Computed values

| crystal | symmetry | case | theory | remark | result |
|---|---|---|---|---|---|
| cubic Sc₂O₃ | Ia3̄ | H–H complex (Hᵢ–Hᵢ), charge 0, C1 symmetry, local vibrational mode: the 2nd highest of 4, a rattling of H2 mixed with its rotation, which is far from harmonic | DFT-r2SCAN | the structure may be metastable in r2SCAN | share of the mode's kinetic energy (on the other of the defect's two H) 0.85; share of the mode's kinetic energy (on one of the defect's two H) 0.13; angle of the motion from a ⟨110⟩ direction (for the other of the defect's two H) 24 degrees |
| bixbyite In₂O₃ | Ia3̄ | substitutional Ag impurity at the In site, charge +1, spin 1/2, on the In site with 6 O at a mean 2.18 Å, about Ci symmetry, nucleus: In with 6 O at 2.13 to 2.22 Å, 3.87 Å from the atom with the most spin, mean of 2 alike | DFT-HSE06 | - | net spin on the atom (in its Voronoi cell) 0.000 electrons; net s spin on the atom (in its PAW sphere) -0.002 electrons; net p spin on the atom (in its PAW sphere) -0.001 electrons; net d spin on the atom (in its PAW sphere) 0.002 electrons |
| protonolysis reaction AlH(CH₃)₂ + (CH₃)₂NNH₂ → Al(CH₃N(CH₃)NH)(CH₃)₂ + H₂ in the gas phase | - | - | transition-state theory with Eckart tunneling on PBE0-D3(BJ)//ωB97X-D3(BJ) | the same calculation in ωB97M-V missed its lab check on rates | log10 of the rate constant in cm³ molecule⁻¹ s⁻¹ (100 °C, high-pressure limit) -13.9; log10 of the rate constant in cm³ molecule⁻¹ s⁻¹ (200 °C, high-pressure limit) -14.1; log10 of the rate constant in cm³ molecule⁻¹ s⁻¹ (300 °C, high-pressure limit) -14.3; log10 of the rate constant in cm³ molecule⁻¹ s⁻¹ (400 °C, high-pressure limit) -14.3 |
| Pca2₁ Hf₀.₇₅Zr₀.₂₅O₂ with 3.12% Si on the cation sites | - | stress-free, one quasi-random Hf23Zr8SiO64 cell, uniform polarization reversal with oxygen crossing the cation planes, through Pbcm | DFT-PBEsol | the same calculation in r2SCAN+rVV10 missed its lab check; real films switch at far lower fields | intrinsic coercive field from the path's steepest slope (forward) 22.3 MV/cm; intrinsic coercive field from the path's steepest slope (backward) 18.9 MV/cm |
| hydroxylated wurtzite ZnO(0001), with 5.6 bridging OH per nm² | - | surface Zn atom (bonded to H and 3 O; 1.1 Å below the adsorbate-free surface's top heavy atom) beside intact adsorbed SiH4, coverage 0.92 per nm² | HSE06 ΔSCF on r²SCAN+rVV10 geometries | its lab check passed, but had no case like this; the slab has an unscreened polarization field; the slab's own field lowers the top's lines by roughly 0.2 eV against the substrate's; its calibration, in a metal, may not carry over; at best metastable, as a reacted form is lower; a bond of the surface opens | core-level Zn 2p3/2 binding energy (from the vacuum level of the adsorbate-free surface, calibrated to one measured line) 1024.29 eV |
| CH₃C(CH₂)NC(CH₂)NC(CH₃)CH₃(ads) → CH₃C(CH₂)NC(CH₂)NC(CH₂)CH₃(ads) + H(ads) on Al/Cu-terminated η2-CuAl(001) in the b < c < a axis setting | - | - | optB88-vdW//rev-vdW-DF2 | the same calculation in rev-vdW-DF2 missed its lab check | activation barrier from the adsorbed reactant 1.05 eV |
| an O vacancy near the interface of Al2O3 on Ge(001) | - | 6.0 Å into the amorphous Al2O3 from interface 1, the upper (001) face of Ge against Al2O3, at a site bonded to 3 Al, Fermi level at the VBM of Ge, against O2 molecules | DFT-HSE06 | one site in one model; includes a wider rearrangement of the stack; not checked against measurements | formation energy (charge +1) 5.27 eV; formation energy (charge 0) 6.57 eV |
| monoclinic (P21/c) ZrO2 with Sc on 12.5% of the cation sites and W on 6.25% of the cation sites | - | stress-free, one quasi-random Zr26Sc4W2O64 cell | DFT-r2SCAN | not checked against measurements | shortest edge of the pseudocubic cell 5.129 Å; middle edge of the pseudocubic cell 5.203 Å; longest edge of the pseudocubic cell 5.307 Å |
| α-cristobalite SiO₂(101) surface with 4.9 single silanol groups per nm² | - | band of the bend of OH bonded to Si (mixed with the Si-O stretch of OH bonded to Si; the 2nd highest in wavenumber of 3 such; one mode per cell) at the reacting site after the step O-H* + SiPh(OMe)3 → O-SiPh(OMe)2* + MeOH, 1.6 nm² cell | DFT-PBEsol | such values missed their lab check in r2SCAN+rVV10; another conformer than in r2SCAN+rVV10; the product may have lower forms | harmonic wavenumber 922 cm-1 |
| Si(001)-(2×1) surface terminated with hydrogen except at the reaction site | - | band of the antisymmetric deformation of SiH3 bonded to Si (2 modes per cell) at the reacting site after the step SiH3Cl(g) → SiH3* + Cl* (at the two atoms of one dimer (bare Si and bare Si)), 2.4 nm² cell | DFT-PBEsol | not checked against measurements; the product may have lower forms | infrared intensity (per cell, field normal to the surface) 0.9 km/mol |
| α-Al₂O₃ (0001) (hydroxylated, bridging OH: 15.3 nm⁻²) | - | surface O atom (bonded to H and 2 Al, and to Ta of the adsorbate; donating 2 H bonds to O; level with the adsorbate-free surface's top heavy atom) beside the adsorbed product of the step O-H* + O-TaCl4* → (O)2TaCl3* + HCl (earlier: TaCl5 binds at O-H and loses Cl as HCl), coverage 0.73 per nm² | r²SCAN ΔSCF on r²SCAN+rVV10 geometries | its lab check passed, but had no case like this; the product may have lower forms | core-level O 1s binding energy (from the vacuum level of the adsorbate-free surface, calibrated to one measured line) 536.22 eV; core-level O 1s binding-energy shift (relative to the substrate's own line) 1.98 eV; initial-state part of the O 1s shift (relative to the substrate's own line) 1.67 eV; final-state (screening) part of the O 1s shift (relative to the substrate's own line) 0.31 eV |
| C on Si's site near the interface of SiO2 on the polar faces of 4H-SiC (model 3) | - | 1.7 Å into the amorphous SiO2 from interface 1, the Si face, (0001), of 4H-SiC against SiO2, at a site bonded to 4 O | DFT-HSE06 | one site in one model; a metastable level; this method missed its lab check | transition level above valence band of 4H-SiC (-1/-2) 2.32 eV; transition level below conduction band of 4H-SiC (-1/-2) 0.82 eV; transition level above valence band of amorphous SiO2 (-1/-2) 4.89 eV; transition level below conduction band of amorphous SiO2 (-1/-2) 2.58 eV |
| amorphous In-Ga mixed oxide with a molar In-to-Ga ratio of 1:2 | - | In atom (bonded to 6 O at 2.09 to 2.35 Å), defect-free, quenched sample 3 | HSE06 on r²SCAN geometries | such values missed their lab check, which had only other elements; a learned potential made the glass | quadrupole coupling C_Q of ¹¹⁵In -173 MHz |
| amorphous In-Ga-Zn oxide (In:Ga:Zn = 1:1:4) | - | Zn atom (bonded to 5 O at 1.96 to 2.27 Å), defect-free, quenched sample 5 | HSE06 on r²SCAN geometries | such values missed their lab check; a learned potential made the glass | quadrupole coupling C_Q of ⁶⁷Zn -17.5 MHz |
| solid Ga2(NHtBu)2(NMe2)4 | - | molecular crystal, space group P21/c, 2 formula units per primitive cell, hypothetical packing copied from the Al analogue | rev-vdW-DF2 | - | density 1.363 g/cm³; lattice constant along the unique axis 15.581 Å |
| post-reaction complex for the gas-phase ligand metathesis RhHCl₂ + BH₃ → RhH₂Cl + BH₂Cl | - | triplet | ωB97X-D3(BJ) | - | Rh-Cl distance (bond that the reaction breaks) 2.56 Å; Rh-Cl Mayer bond order (bond that the reaction breaks) 0.39; B-H distance (bond that the reaction breaks) 1.36 Å; B-H Mayer bond order (bond that the reaction breaks) 0.52; Rh-H distance (bond that the reaction forms) 1.73 Å; Rh-H Mayer bond order (bond that the reaction forms) 0.41 |
| amorphous In-Ga-Zn oxide (In:Ga:Zn = 5:1:6) | - | Zn atom (bonded to 4 O; 3.01 Å from the defect) at an O vacancy holding one H (charge -1; as H on metal; the missing O was bonded to 1 In and 2 Zn; nearest metals Zn at 1.9 Å, Zn at 2.0 Å, In at 2.4 Å, In at 2.7 Å and Zn at 2.8 Å) | DFT-r2SCAN | not checked against measurements; a learned potential made the glass; metals trap two of the electrons, and in HSE06 such forms are almost never as stable as charge +1; without the cell's charged background, about 0.2 eV higher per unit of positive charge; with the core hole its sign may differ | initial-state Zn 1s binding-energy shift (relative to its element's mean in the defect-free film) 0.30 eV; initial-state Zn 1s binding-energy shift (relative to the same atom without the defect) 0.03 eV |
| transfer of one chlorine atom from SiH₂Cl₂* to the surface, leaving SiH₂Cl*, on NiSi(111) (Ni/Si-terminated, 8.6 preadsorbed CO/nm²) | - | 1.16 nm² cell | rev-vdW-DF2 | this method missed its lab check on clean surfaces' barriers; the surface itself rearranges; the layer rearranges into a higher form than its reference, and a lower one may exist; the barrier may be too high, as the path starts above the reactants' lowest state | reverse activation barrier from the separately adsorbed products 3.23 eV |
| hydroxylated anatase TiO₂(001) at a terminal OH coverage of 4.7 nm⁻² | - | C atom (bonded to 2 O and C) of intact adsorbed EtCOOH, coverage 0.78 per nm² | r²SCAN on r²SCAN+rVV10 geometries | the real surface's full reconstruction is left out | Bader charge of C (ground state) 1.63 e |
| bare MgO(100) | - | ordered monolayer of the thiol C18H38S (R-SH → RS* + H*, R = octadecyl, H* on a surface anion), 3.79 molecules per nm², 1 per cell | BEEF-vdW on rev-vdW-DF2 geometries | this kind of calculation missed its lab check; such changes were mostly too negative; protons moved, so the layer isn't quite the equation's product | change in work function on coating (the step in the vacuum level, with no band bending) -0.96 eV |
| Ru | P63/mmc | Cl-Cl pair (Cl off-centre on a vacant Ru site), 96-site supercell, 3.22 Å apart, on lattice sites 3.79 Å apart, sharing no host neighbours, each Cl beside 3 Ru | PBEsol on rescaled r²SCAN geometries | the same calculation in r2SCAN missed its lab check on indium's pairs in Cu and Ag; may include binding to the vacancy beside Cl | binding energy (positive if they attract) 0.122 eV |
| h-BN | - | B–Mg complex (B_N–Mg_B), at the measured lattice, charge 0, spin 1/2, about C1 symmetry, nucleus: N with 3 B at 1.42 to 1.47 Å, 2.72 Å from the atom with the most spin | DFT-HSE06 | - | principal ¹⁴N hyperfine value (smallest in size) -0.54 MHz; principal ¹⁴N hyperfine value (middle in size) -1.03 MHz; principal ¹⁴N hyperfine value (largest in size) 4.42 MHz; core-polarization part of the isotropic ¹⁴N hyperfine coupling -1.73 MHz |
| amorphous Ga-Zn mixed oxide with a molar Ga-to-Zn ratio of 5:1 | - | O atom (bonded to 3 Ga and 1 Zn at 1.88 to 2.28 Å), defect-free, quenched sample 5 | HSE06 on r²SCAN geometries | such values missed their lab check; a learned potential made the glass; the sign means little, as η is near 1 | quadrupole coupling C_Q of ¹⁷O 3.28 MHz |
| bare cubic TaN(100), distorted | - | surface Ta atom (bonded to 5 N, and to Cl and Mo of the adsorbate; 0.5 Å below the adsorbate-free surface's top heavy atom; one of 2 alike) beside reacted MoOCl4 (split into Cl4Mo (on N and Ta) and O (on Ta)), coverage 0.65 per nm² | r²SCAN on r²SCAN+rVV10 geometries | the thin slab distorts; the surface is metastable, as it has a lower form; other products may be lower | Bader charge of Ta (ground state) 1.92 e; Bader charge of Ta (with the core hole, counting its charge) 1.43 e; range of the initial-state Ta 4f7/2 shifts over the like atoms (highest less lowest) 0.07 eV |
| individual tantalum atom adsorbed on the (111) surface of aluminum under an equibiaxial compressive strain of 3% | - | - | transition-state theory on RPBE with r²SCAN+rVV10's prefactor | not checked against measurements; the adatom is metastable, as it's lower once it enters or rearranges the surface | rate per path of hopping in the easiest direction (25 °C) 580 s⁻¹; rate per path of hopping in the easiest direction (100 °C) 53000 s⁻¹; rate per path of hopping in the easiest direction (250 °C) 9e+06 s⁻¹; rate per path of hopping in the easiest direction (400 °C) 1.6e+08 s⁻¹ |
| single Zr atom adsorbed on clean AlN(101̄0) | - | - | transition-state theory on HSE06//r²SCAN+rVV10 with r²SCAN+rVV10's prefactor | the same calculation in r2SCAN+rVV10 missed its lab check on barriers; assumes that the spin changes freely along the path | rate per path of hopping in the easiest direction (25 °C) 0.0076 s⁻¹; rate per path of hopping in the easiest direction (100 °C) 8.0 s⁻¹; rate per path of hopping in the easiest direction (250 °C) 22000 s⁻¹; rate per path of hopping in the easiest direction (400 °C) 1.8e+06 s⁻¹ |
| V_O–H complex near the a-Hf₀.₅Zr₀.₅O₂/a-SiO₂ interface | - | 0.3 Å into the amorphous Hf0.5Zr0.5O2 from interface 1 | DFT-HSE06 | one site in one model; a metastable level; includes a wider rearrangement of the stack; its depth differs with its charge; this method missed its lab check | transition level above valence band of amorphous Hf0.5Zr0.5O2 (0/-1) 3.34 eV |
| cubic CoSi₂ | Fm3̄m | (111) cleavage with As replacing Si atoms at the fracture plane, fluorite-type structure, 2.05 As per nm² or 1 per 4 primitive cells of the plane, neutral cell, cut between atomic planes 1.53 Å apart, with Si outermost on both sides, with As on the relaxed surface after cleaving | DFT-r2SCAN | - | work function (of the face with As) 5.07 eV |
| shorted MIM capacitor with a wurtzite Al₀.₆₇Sc₀.₃₃N(0001) dielectric and Pt(111) electrodes | - | 8 cation planes thick, ordered alloy with zigzag chains of the rarer cation, fcc Pt strained to fit the film, abrupt single-domain model, polarized from bottom to top, with one N vacancy in the layer of cation plane 4 from the bottom, one per 55 Å², neutral cell, planes counted from the interface that the polarization points away from | r²SCAN+rVV10 | not checked against measurements | defect-induced band shift relative to the Fermi level in cation plane 1 -0.22 eV; defect-induced band shift relative to the Fermi level in cation plane 2 -0.40 eV; defect-induced band shift relative to the Fermi level in cation plane 3 -0.52 eV; defect-induced band shift relative to the Fermi level in cation plane 4 -0.86 eV; defect-induced band shift relative to the Fermi level in cation plane 5 -0.58 eV; defect-induced band shift relative to the Fermi level in cation plane 6 -0.43 eV |
| ferroelectric orthorhombic HfO₂ | - | C–Si complex (C_O–Si_Hf), charge +4, at a 4-fold site of O, C1 symmetry | DFT-r2SCAN | - | mean distance from C to 2 O neighbours (for the defect's C) 1.279 Å; mean distance from Si to 2 O neighbours (for the defect's Si) 1.665 Å; net spin moment 0 μB |
| amorphous In-Ga-Zn oxide (In:Ga:Zn = 4:1:1) | - | O atom (neighbours In at 2.03 Å (which has 5 O), In at 2.11 Å (5 O), In at 2.19 Å (4 O); 2.59 Å from the defect) at an O vacancy (charge +2; the missing O was bonded to 3 In; nearest metals In at 2.3 Å, In at 2.5 Å, In at 2.8 Å, In at 3.0 Å and In at 3.1 Å), 1 eV broadening, energy scale calibrated to ZnO's measured peak | r²SCAN with a full core hole | such values missed their lab check; a learned potential made the glass | onset of the O K-edge absorption (where the cross-section reaches 0.25 Mb) 530.86 eV; centroid of the O K-edge absorption (over 528 to 548 eV) 538.23 eV; peak energy of the O K-edge absorption (1st of 3 peaks) 532.5 eV; peak energy of the O K-edge absorption (2nd of 3 peaks) 536.1 eV; peak energy of the O K-edge absorption (3rd of 3 peaks) 545.9 eV |
| Ti₅₄Al₃₆O₁₀ in the amorphous state | - | melt-quenched, atoms at rest | PBEsol + Kubo-Greenwood | the same calculation in r2SCAN missed its lab check on glasses; a learned potential made the glass | residual resistivity 201 μΩ cm |